crystal; system; theory; remark; shortest bond from adsorbate W to surface Al [Å]; shortest bond from adsorbate O to surface Ru [Å]; shortest bond from adsorbate C to surface Al [Å]; shortest bond from adsorbate C to surface Ru [Å]; largest adsorption-induced change in W-C bond length [Å]; largest adsorption-induced change in C-O bond length [Å]
W(CO)6 adsorbed on bare RuAl(110); coverage 1.00 per nm², intact; r²SCAN+rVV10; at best metastable, as a reacted form is lower in r2SCAN+rVV10; 2.82; 2.17; 2.28; 1.96; 0.239; 0.099